Within LAK on r²SCAN geometries, an O atom (bonded to 1 In, 2 Ga and 1 Zn; 2.79 Å from the defect) at an O vacancy (charge +2; the missing O was bonded to 1 In and 2 Ga; nearest metals Ga at 2.3 Å, Ga at 2.4 Å, In at 2.6 Å, Zn at 2.8 Å and Ga at 3.1 Å) in a-InGaZnO (In:Ga:Zn = 2:3:1) (remark: such values missed their lab check; a learned potential made the glass; includes a lasting rearrangement of the glass) is found to have a ¹⁷O quadrupolar coupling constant C_Q of -1.88 MHz.
Within r²SCAN on HSE06 geometries, F_O–Nb_Hf in m-HfO2 (S = 1/2 center of charge +1 and roughly C1 symmetry, on the O site coordinated by 3 Hf at 2.08 Å on average) is found to have a sum of F atomic spin populations of 0.04 electrons, a sum of Hf atomic spin populations of 0.03 electrons, a sum of Nb atomic spin populations of 0.77 electrons and a sum of O atomic spin populations of 0.16 electrons.
A Cl atom (in Cl2HOV; bonded to V; one of 2 alike) of the adsorbed product of the step O-VCl3* + H2O + H2O → O-VCl2(OH)* + HCl + H2O (earlier: VCl4 binds at O-H and loses Cl as HCl) on hydroxylated α-cristobalite SiO2(101) (single silanols, 4.9 OH/nm²) (adsorbed at a surface density of 0.61 × 10¹⁴ per cm²) was studied in r²SCAN ΔSCF on r²SCAN+rVV10 geometries (remark: its lab check passed, but had no case like this; the product may have lower forms), where its E_B(Cl 2p3/2) (adsorbate-free surface E_vac = 0, calibrated to one experimental line) equals 204.48 eV.
A Hf atom (bonded to 6 O at 1.97 to 2.20 Å; 4.9 Å into the amorphous HfO2 from the SiO2/HfO2 interface nearest the channel's upper face) in a stack of HfO2/SiO2 bilayer on (001)-oriented Si0.75Ge0.25 epitaxially strained to the Si lattice was studied in HSE06 ΔSCF (remark: atoms' shifts narrowly missed their lab check; one small model of the interface; the alloy is an ordered stand-in; a final state kept from drawing electrons into an empty level; the frozen core made Hf's shifts 21% too large in test molecules), where its Hf 4f core-level shift with respect to the mean binding energy in the a-HfO2 interior equals 0.07 eV.
Within r²SCAN+rVV10, Ta in place of Ti at the 180° domain wall on (100) in tetragonal BaTiO3 (with a and b clamped to SrTiO3, charge +1, defect at (0.5, 0.5, 0.5) of the non-polar parent's cell, one defect per 65 Å² of wall, wall moving held flat) (remark: not checked against measurements; uncorrected for its images' field, which can attract the wall) is found to have an energy barrier for the DW to step through the point defect, easy direction of motion of 0.223 eV and an energy barrier for the DW to step through the point defect, hard direction of motion of 0.223 eV.
Within HSE06 on r²SCAN geometries, the nearest metal to an H on metal at an O vacancy holding one H (charge -1; with two electrons trapped on metals) in a-InGaZnO (In:Ga:Zn = 1:1:4) (remark: such values missed their lab check; a learned potential made the glass; most sites may ionize in a larger cell; some sites include a lasting rearrangement of the glass; most sites are probably less stable than at charge +1) is found to have an absolute ⁶⁷Zn C_Q (mean of 16 sites where that metal is Zn) of 23.4 MHz, a min abs(C_Q) of ⁶⁷Zn over 16 sites where the atom is Zn of 7.0 MHz, a largest absolute ⁶⁷Zn quadrupole coupling constant C_Q among 16 sites occupied by Zn of 51.1 MHz, a spread (1 s.d.) in the absolute value of the nuclear quadrupole coupling constant C_Q of ⁶⁷Zn among 16 sites where the atom is zinc of 10.6 MHz, a magnitude of the ⁶⁷Zn quadrupole coupling constant C_Q (e²qQ/h), mean of 3 sites bonded to 2 O and 1 H of 36.5 MHz and a magnitude of the ⁶⁷Zn quadrupole coupling constant C_Q (e²qQ/h), mean of 12 sites bonded to 3 O and 1 H of 20.6 MHz.
Within r²SCAN+rVV10, 2 Sc_Mg + 2 N_O in 16-formula-unit rock-salt MgO (lowest arrangement found, stress-free, space group Fmmm) (remark: not checked against measurements) is found to have a fractional contribution of nitrogen to the conduction band edge of 0.06.
A Ga atom (neighbours O at 1.84, 1.84 and 1.86 Å; H at 1.61 Å; nearest metal Zn at 2.85 Å; 1.52 Å from the defect) at an O vacancy holding one H (charge +1; as H on metal; the missing O was bonded to 2 Ga and 1 Zn; nearest metals Ga at 1.5 Å, Ga at 2.1 Å, Zn at 2.3 Å, Ga at 3.3 Å and Ga at 3.4 Å) in amorphous Ga-Zn oxide (Ga:Zn = 1:1) was studied in r²SCAN (remark: such values missed their lab check; a learned potential made the glass), where its C_Q(⁷¹Ga) equals -11.7 MHz and its EFG tensor asymmetry equals 0.61.